Q: What does r2SCAN meta-GGA give for Nb at the Σ11 (113)[1-10] symmetric tilt grain boundary in bcc Mo (one solute atom per 0.99 nm²) (remark: not checked against measurements)?
A: The ΔE_seg,FS from substitutional bulk Mo, minimum-energy site on either fracture surface, negative if bound is -0.12 eV.